[DFT-PBEsol] perovskite SrTiO3, (001) film at 0% biaxial strain, space group Cc, pseudocubic axes a ≤ b (remark: not checked against measurements; functionals disagree on how polar it is; the cell is polar, so this may be a frozen ferroelectric's response; its symmetry isn't settled; omits the quantum motion that keeps real SrTiO3 non-polar): formal-charge ionic polarization = 13.9 μC/cm2